First-principles data

At the HSE06 (relaxed in HSE06) level, interstitial oxygen in low-density amorphous InGaZnO4 (5.24 g/cm³) (site whose relaxed geometry at charge 0 is a peroxide anion, neighbors In at 2.18 and 2.21 Å for one O, Ga at 1.96 Å and In at 2.22 Å for its partner, E_F at the bottom of the conduction band, ½O2 as reference) (remark: a learned potential made the glass; not checked against measurements, and a related check on crystals missed; one site in one model; a lower form of another sort isn't counted) shows a formation energy (charge -1) of -0.26 eV.
According to r2SCAN (VASP), V on Ge's site at the intrinsic stacking fault on (111) in Ge (space group Fd-3m) (charge +1) (remark: the charge may not stay on the guest) has a Bader charge of V (on the site nearest the fault plane) of 1.0 e, a shortest V-Ge distance (on the site nearest the fault plane) of 2.485 Å, a displacement of V off its site (on the site nearest the fault plane) of 0.04 Å, a Bader charge of V (far from the fault) of 1.0 e, a shortest V-Ge distance (far from the fault) of 2.468 Å and a displacement of V off its site (far from the fault) of 0.00 Å.
According to r²SCAN, Si3N4 (silicon nitride) (space group P6_3/m) (β-Si3N4 structure, uniaxial strain perpendicular to (0001), in-plane lattice parameters fixed) has an in-plane normal stress (along [2-1-10], at the highest stress, positive in tension) of 16.4 GPa, an in-plane normal stress (perpendicular to [2-1-10] in the plane, at the highest stress, positive in tension) of 16.4 GPa, a shortest Si-N distance (among the unstrained crystal's neighbours, at the highest stress) of 1.73 Å and a longest Si-N distance (among the unstrained crystal's neighbours, at the highest stress) of 2.04 Å.
At the r2SCAN+rVV10 level, a shorted MIM capacitor with a wurtzite Al0.67Sc0.33N(0001) dielectric and Al(111) electrodes (8 cation planes thick, ordered alloy with zigzag chains of the rarer cation, fcc Al strained to fit the film, abrupt single-domain model, with 1/3 N added for each outermost cation at its top interface, polarized away from the top interface) (remark: not checked against measurements) shows a mean out-of-plane polar cation-anion offset in the bulk of 0.50 Å.